Calculated properties

## CuGaSeS (I2<sub>1</sub>2<sub>1</sub>2<sub>1</sub>, #24)
HSE results
total magnetic moment per atom: 0.00 μB/atom

## CsNaCr<sub>2</sub>S<sub>4</sub> (Imma, #74)
GGA-PBE results
total magnetic moment per atom: 0.75 μB/atom

## IrSBr (C2/m, #12)
r2SCAN+rVV10 results
total magnetic moment per atom: 0.00 μB/atom

## BaMnTeO<sub>6</sub> (Imma, #74)
r2SCAN+U results
total magnetic moment per atom: 0.00 μB/atom

## Li<sub>6</sub>CaPb<sub>2</sub> (P-3m1, #164)
r²SCAN results
total magnetic moment per atom: 0.00 μB/atom

## FeTi<sub>2</sub>S<sub>5</sub> (Cmcm, #63)
GGA-PBEsol results
total magnetic moment per atom: 0.00 μB/atom

## CuHfNS (R-3m, #166)
r²SCAN results
total magnetic moment per atom: 0.00 μB/atom

## LiPF<sub>6</sub> (P312, #149)
r2SCAN0 results
total magnetic moment per atom: 0.00 μB/atom

## KMnP (P4/nmm)
r2SCAN+rVV10 results
total magnetic moment per atom: 0.00 μB/atom

## CrCoSi (Pnma)
r²SCAN results
total magnetic moment per atom: 0.00 μB/atom

## Ba<sub>2</sub>CoNbO<sub>6</sub> (R-3m, #166)
r²SCAN results
total magnetic moment per atom: 0.00 μB/atom

## Al<sub>2</sub>VO<sub>4</sub>(PO<sub>4</sub>) (C2, #5)
HSE results
total magnetic moment per atom: 0.00 μB/atom

## LaIr<sub>3</sub>Zn<sub>4</sub> (P4/mmm, #123)
GGA-PBE results
total magnetic moment per atom: 0.00 μB/atom

## PrMnNi4 (F-43m)
r²SCAN results
remark: 4f moments left out
total magnetic moment per atom: 0.96 μB/atom

## PbF<sub>4</sub> (C2/c, #15)
GGA-PBE results
total magnetic moment per atom: 0.00 μB/atom

## Hf<sub>3</sub>Mo<sub>2</sub>Ga<sub>4</sub> (P6<sub>3</sub>/mcm, #193)
r²SCAN results
total magnetic moment per atom: 0.00 μB/atom